{"compound": "gas-phase reaction InH2(SiH3) → InH + SiH4", "method": "transition-state theory on r²SCAN-D4//PBE0-D3(BJ)", "remark": "not checked against measurements", "log10 of the first-order rate coefficient at the high-pressure limit, in s⁻¹, at 200 °C": -2.1, "log10 of the first-order rate coefficient at the high-pressure limit, in s⁻¹, at 300 °C": 0.4, "log10 of the first-order rate coefficient at the high-pressure limit, in s⁻¹, at 400 °C": 2.2}